Nb2S in C2/m, #12, substitutional Se impurity at the S site (site 1 of 2), site fraction 1/12 / HSE12s / density of states within about 0.4 eV of the Fermi level: 0.450 states/eV per atom
SrZnSb2 in P4/nmm, #129, substitutional Ca impurity at the Sr site, site fraction 1/8 / DFT-r2SCAN / substitution energy: 0.33 eV